We ran PET-OMAD-S (machine-learned potential) on ZrTaC2 in R-3m (2 + 2 superlattice) and found that its bulk modulus is 257 GPa. We ran PET-OMat-S (machine-learned potential) on Co1 Ru2 Sc3 in No. 65 and found that its bulk modulus is 126 GPa. When Al2 As1 P2 Sb1 Tl2 in No. 25 ((1+1) SL) is calculated with PET-OMat-S+D3(BJ) (machine-learned potential), the bulk modulus is 57 GPa. We ran PET-OMAD-S (machine-learned potential) on Au2 V1 in No. 12 and found that its bulk modulus is 173 GPa. When ZrTiTaVN2 in Pmm2 (1 + 1 superlattice) is calculated with PET-OMat-S (machine-learned potential), the bulk modulus is 204 GPa. When Co2 Ir1 Ni2 in No. 83 ((1+1) SL) is calculated with SevenNet-l3i5 (machine-learned potential), the bulk modulus is 240 GPa. We ran PBEsol on Mg1 Ni4 Zr1 in No. 216 and found that its bulk modulus is 169 GPa. We ran PBEsol on Co4 Mg1 Zr1 in No. 216 and found that its bulk modulus is 170 GPa. When Au3 Rh1 Ti2 in No. 99 is calculated with PET-OMat-S (machine-learned potential), the bulk modulus is 159 GPa. When Mo1 Pd4 Pt4 W1 in No. 10 ((1+1) SL) is calculated with MACE-MPA-0 (machine-learned potential), the bulk modulus is 252 GPa. We ran SevenNet-l3i5 (machine-learned potential) on Co4 Hf1 Zn1 in No. 216 and found that its bulk modulus is 182 GPa. We ran PBEsol on C2 Nb1 V1 in No. 59 ((2+2) SL) and found that its bulk modulus is 317 GPa.